{"compound": "monoclinic ordered Zr0.5Ti0.5SeS2", "space_group": "Pm, No. 6", "method": "HSE06+D3(BJ)", "hole mass (harmonic mean over directions) [m_e]": 0.399, "energy of mixing from ZrTiS6 and ZrTiSe6 in the Pm structure [meV/atom]": 17.95}